Formula  Space group  System  Theory  V/N [Å3/atom]
monoclinic aluminum niobate  -  +1.5% uniaxial strain along [010]  SevenNet-l3i5 (machine-learned potential)  12
SnHfO$_{3}$  R3m, #160  -4.5% biaxial strain in the (0001) plane  mBEEF  14
In$_{4}$Ga$_{3}$P$_{3}$As$_{4}$  R3m, #160  -1.5% uniaxial strain along [0001]  PBEsol  24
Cd$_{4}$Hg$_{2}$Se$_{2}$TeS$_{3}$  C2, #5  at 4 GPa  PBEsol  26
In2B3N2Sb3  Imm2  -  HSE06  18
Ti$_{4}$C$_{2}$SSe  P$\bar{6}$m2, #187  -  PBEsol  13
TiMo7  P4/mmm  -  SevenNet-l3i5 (machine-learned potential)  16
SrMgZnGa$_{2}$  I$\bar{4}$m2, #119  +1.5% biaxial strain in the (110) plane  HSE06  23